Simulation summary

At the DFT (r2SCAN) level, monoclinic ordered AlTa0.5Nb0.5O4 (P2) shows a formation energy of -3.19 eV/atom.